Simulation summary

formula  symmetry  case  theory  remark  workfunction [eV]
RuNi4Al5  C2/m  (100) surface, 5.9 Å film  HISS  -  4.26
Ca3Mg4Sc  P4/mmm  (110) surface, 13.4 Å film  PBEsol  -  3.28
Zr6N5O  C2/m  (010) surface plane, slab thickness = 14.5 Å  TM  -  3.61
Ru3ZnSi2  P4/mmm  (101) surface, 11.1 Å film  PBEsol  -  4.45
Al2AuTi3  Cmmm  (010) surface plane, slab thickness = 11.7 Å  r2SCAN  -  4.14
In3Ru  P4_2/mnm  (100) surface plane, slab thickness = 17.5 Å  r2SCAN  -  4.05
AlAg6  C2/m  (001) surface plane, slab thickness = 6.3 Å  vdW-DF2  doubtful  4.25
Sn2ZnSr  P2_1/m  (010) surface plane, slab thickness = 13.5 Å  HISS  -  3.86
GaCuY2  Fm-3m  (110) surface plane, slab thickness = 7.4 Å  HSE06  -  3.66
Cu2CeLiP2  -  (11-20) slab, ~8 Å thick, outermost Ce replaced by Y  PBEsol  -  3.63
AlNi2P  P2_1/c  (010) surface plane, slab thickness = 8.2 Å  rev-vdW-DF2  -  4.86
ScYGe2  Pmc2_1  (010) surface plane, slab thickness = 16.7 Å  r2SCAN  -  3.52